Computed values

formula, space group, case, theory, remark, result
wurtzite GaN, -, "Mn–Mg defect pair (Mn_Ga–Mg_Ga), charge +1, spin 1, about Cs symmetry, nucleus: Ga with 4 N at 1.93 to 2.02 Å, 3.2 Å from the atom with the most spin, mean of 2 alike", DFT-HSE06, the isotropic part lacks core polarization, smallest-magnitude principal value of the ⁶⁹Ga hyperfine tensor 25.3 MHz; middle principal value of A(⁶⁹Ga) by magnitude 25.5 MHz; ⁶⁹Ga A-tensor eigenvalue of largest magnitude 31.4 MHz
non-crystalline In–Ga–Zn oxide with [In]:[Ga]:[Zn] = 3:2:1, -, "O atom (bonded to 3 In and 1 Ga; 2.88 Å from the defect) at an O vacancy holding two H (charge 0; as two H on metals; the missing O was bonded to 1 In and 2 Ga; nearest metals Ga at 2.1 Å, In at 2.1 Å, Ga at 2.4 Å, Ga at 3.2 Å and In at 3.7 Å)", HSE06 on r2SCAN geometries, such values missed their lab check; a learned potential made the glass, ¹⁷O quadrupole coupling C_Q (eQV_zz/h) 2.03 MHz
cleavage of adsorbed Si3H8 to adsorbed SiH3SiH2SiH2 plus adsorbed H on Ni/Si-terminated NiSi(111) precovered to 1.9 dmap per nm², -, "1.54 nm² cell, dmap: 1-dimethylamino-2-propoxide", harmonic transition-state theory on RPBE//rev-vdW-DF2, "an adsorbed state may be short-lived; it may split as it lands; the layer has a lower arrangement that the search missed; getting through the layer probably has a higher barrier; no saddle, as the path falls straight to the products; the reactant is unbound in this method, so this means little", lg(k_fwd/s⁻¹) at 200 °C 8.5; lg(k_fwd/s⁻¹) at 300 °C 9.0; lg(k_fwd/s⁻¹) at 400 °C 9.4
"SiO2 on strained Si0.75Ge0.25(110), lattice-matched in-plane to Si", -, "Si dangling bond (backed by three Si, a centre of the Pb family) near the interface, 0.7 Å into the Si0.75Ge0.25 from interface 2, total charge -1, reaction: Si-H → H in one of that atom's back bonds", DFT-HSE06, "one path at one site in one model; the end is hardly a minimum; a carrier stays in the bands, so the reacting atoms have another charge; this method missed its lab check", "E_a,rev 0.00 eV; reaction energy (negative = exothermic) 1.99 eV"
aminated m-HfO2(001) with 3.8 bridging NH2/nm² and 3.8 bridging OH/nm², -, "surface Hf atom (bonded to 5 O and N, and to S of the adsorbate; 1.3 Å below the adsorbate-free surface's top heavy atom) beside intact adsorbed H2S, coverage 0.95 per nm²", r2SCAN on r2SCAN+rVV10 geometries, "the surface is metastable, as it has a lower form", "Bader effective charge of hafnium in the ground state 2.58 e; Bader charge on Hf in the core-hole state, including the charge of the hole 2.69 e"
aqueous cleavage of the Si-O bond of Si(OH)3-OB(OH)3⁻ (a cluster model of borosilicate glass) by HF with H3PO4, -, "3 further explicit waters, etchant at 1 mol/L, its parts already together, associative path", ωB97M-V/SMD//B3LYP-D4, this method missed its lab check; the change with temperature is unreliable, Gibbs free energy of activation ΔG‡ at 80 °C for the greatest climb from the reactants or any previously reached minimum 55.0 kJ mol⁻¹; log10 of the per-bond transition state theory rate in s⁻¹ at 80 °C with 1 M preformed etchant complex 4.7; Gibbs free energy of activation ΔG‡ at 160 °C for the greatest climb from the reactants or any previously reached minimum 56.7 kJ mol⁻¹; log10 of the per-bond transition state theory rate in s⁻¹ at 160 °C with 1 M preformed etchant complex 6.1
Al2Au, Fm-3m, "K on the Al site, rich limits set by the pure elements or spontaneous vacancies, ignoring other compounds", DFT-r2SCAN, not checked against measurements; may not be converged with the cell's size, "solution energy of K under Au-rich conditions, relative to bulk K 2.59 eV; solution energy of K under Al-rich conditions, relative to bulk K 3.32 eV"
gaseous CuCl(PF3), -, name: chloro(trifluorophosphine)copper, G0W0@ωB97X-D3(BJ)//ωB97X-D3(BJ), not checked against measurements, "vertical ionization energy from occupied level 13 (counted from the HOMO, degenerate levels as one) 24.0 eV; vertical ionization energy from occupied level 14 (counted from the HOMO, degenerate levels as one) 39.9 eV"
Ta5N6, P6_3/mcm, W diffusing interstitially, RPBE on r2SCAN geometries, "not checked against measurements; a lower path may be missing; may be a little too low, as the path may rely on the cell's periodic images", "barrier to migration parallel to the (001) plane 3.72 eV; upper bound on the migration barrier for three-dimensional diffusion 5.76 eV; solution energy at the highest saddle point, relative to bulk W 7.45 eV"
"missing O atom with S added, near the boundary of amorphous HfO2 on amorphous In2O3", -, 5.4 Å into the amorphous HfO2 from interface 1, HISS, one site in one model; a nearby site is lower; a lower state of another sort isn't counted; a lower structure may be missing; not checked against measurements, "binding energy of S relative to a free S atom (positive if bound), charge state +2 before and after binding 2.29 eV; E_bind of S (isolated-atom reference, positive = stable against loss of the atom), E_F at the amorphous In2O3 CBM 3.83 eV"
amorphous SiO2 on an amorphous InGaZnO4 substrate, -, Ga atom (bonded to 4 O at 1.81 to 1.89 Å; 2.2 Å from the defect's centre; 4.4 Å into the amorphous InGaZnO4 from the interface) at a Ga vacancy with added 2 H (charge -1; 2.4 Å into the amorphous InGaZnO4 from the interface) in a stack, HSE06 ΔSCF, atoms' shifts narrowly missed their lab check; one small model of the interface; includes a wider rearrangement of the stack; atoms move off their sites, Ga 2p BE shift vs. the same atom without the defect -0.06 eV
"Si/C co-substituted B1-Al0.67Sc0.33N (Si on 4.17% of cation sites, C on 4.17% of anion sites)", -, "stress-free, one quasi-random Al30Sc16Si2C2N46 cell", DFT-r2SCAN, not checked against measurements, a 4.221 Å
"4-atom Mg cluster adsorbed on H-passivated Si(100)-2×1, one H bonded to every dimer atom", -, "lowest form found, unreacted with the surface", HSE06+D3(BJ)//r2SCAN+rVV10, the same calculation in r2SCAN+rVV10 missed its lab check; rests on an intact structure that is metastable against reacting with the surface; the program warned about an electronic state, "average binding energy per atom of the supported cluster, free-atom reference (positive = bound) 0.71 eV; binding energy relative to separate adsorbed clusters of 2 and 2 atoms (positive if bound) 0.50 eV"
adsorbate-free Ru(0001), -, "band of the bend of CH bonded to two C and Ru (mixed with the C-C stretch of CH bonded to two C and Ru; the 4th highest in wavenumber of 7 such; 6 modes per cell) at the reacting site after the step RuCp2 → Ru(C5H5)* + C5H5*, 1.0 nm² cell", rev-vdW-DF2, such values missed their lab check in r2SCAN+rVV10; the product may have lower forms, intensity-weighted average harmonic wavenumber 1025 cm^-1
Zr(NMe2)4 adsorbed on a free monolayer of WS2, -, "coverage 0.72 per nm², intact", r2SCAN+rVV10, -, shortest Zr-S bond length between adsorbate and surface 3.42 Å; largest change in Zr-N bond length on adsorption 0.027 Å; largest change in C-H bond length on adsorption 0.010 Å
amorphous indium-zinc oxide (1:5 In:Zn), -, "Zn atom (with a share of the trapped electrons; neighbours O at 1.95, 1.95 and 2.25 Å; nearest metal Zn at 2.35 Å; 2.14 Å from the defect) at an O vacancy holding one H (charge -1; as H on metal; the missing O was bonded to 1 In and 3 Zn; nearest metals Zn at 1.9 Å, Zn at 2.0 Å, Zn at 2.1 Å, In at 2.6 Å and Zn at 3.1 Å)", DFT-r2SCAN, "such values missed their lab check; a learned potential made the glass; metals trap two of the electrons, and in HSE06 such forms are almost never as stable as charge +1", C_Q(⁶⁷Zn) 31.9 MHz; electric field gradient asymmetry parameter 0.81
4H-SiC, -, "Mg–Mg defect pair (Mg_Si–Mg_Si), on the hexagonal site of Si and the quasi-cubic site of Si, net spin 2 μB at charge 0 and 3 μB at charge -1, in a metastable form at charge -1", HISS + one-dimensional multiphonon theory with HSE06 coupling, "the spin is unsure; may be a broken-symmetry spin state; from an extrapolated curve; near or past the s-wave limit, so it only shows fast capture; depends on where the coupling is taken; such values missed their lab check badly, and real capture can be far faster", "σ_p (direct multiphonon, 300 K, q = -1) 1.5e-14 cm²"
ZrSi2, Cmcm, "B interstitial, most stable site, B takes a site of Si and pushes that atom out, B next to 3 Si, host Si displaced off the lattice sites, B taken from B2H6 with release of H2", PBEsol on rescaled r2SCAN geometries, not checked against measurements, E_sol (no ZPE) 2.42 eV; ΔE_sol (with r2SCAN ZPE correction) 2.08 eV
clean (110) facet of RuAl, -, "ordered monolayer of the amine C4H11N (R-NH2 → RNH2*, R = butyl), 3.19 molecules per nm², 2 per cell", rev-vdW-DF2, this kind of calculation missed its lab check; r2SCAN+rVV10's magnetism here may be an artefact; such changes were mostly too negative, change in work function after coating (Δφ) -2.30 eV
bare Pt(111) substrate, -, "ordered monolayer of the phosphonic acid C11H26NO3P (R-PO(OH)2 → RPO3H* + ½ H2, R = 11-aminoundecyl), 4.28 molecules per nm², 2 per cell", rev-vdW-DF2, this kind of calculation missed its lab check, "height of the monolayer's topmost atom above that of the uncoated surface, excluding hydrogen atoms 15.0 Å"
bilayer of ZrSSe (S-Zr-Se from the bottom) midway between AbC AcB and AbC BaC stacking, -, "sites lettered from the bottom, anions in capitals", HSE06-D3(BJ) on r2SCAN+rVV10 geometries, "not checked against measurements; sensitive to the layer spacing, which this method didn't relax", ΔE vs. AbC AcB stacking 20.38 meV per unit cell
solid Sm(C2H12B2N)3(thf) (C2H12B2N has SMILES [BH3-][N+]([BH3-])(C)C), -, "molecular crystal, space group Pca21, 8 formula units per primitive cell", r2SCAN-D4//rev-vdW-DF2, the same calculation in rev-vdW-DF2 missed its lab check on differences between like compounds, "sublimation energy excluding zero-point and thermal contributions 116.0 kJ mol⁻¹; enthalpy of sublimation at 298 K, estimated as the static sublimation energy minus 2RT 111.0 kJ mol⁻¹; ΔE_disp (D4 part of the static sublimation energy) 79.0 kJ mol⁻¹"
adsorbate-free Al(111), -, "band of the torsion of CH3 bonded to N (3 modes per cell) at the reacting site after the step Hf(NMe2)4 → Hf(NMe2)3* + NMe2*, 1.1 nm² cell", rev-vdW-DF2, such values missed their lab check in r2SCAN+rVV10; the product may have lower forms, intensity-weighted average harmonic wavenumber 325 cm^-1
CH3CH(CH2)NCCH3/CoSi2(110) with mixed Co/Si termination, -, -, rev-vdW-DF2, -, "net Bader charge of the adsorbate -1.22 e; ΔWF on adsorption, 1.21 nm² per adsorbate -0.85 eV; ω_max of the adsorbate (harmonic) 3039 cm^-1"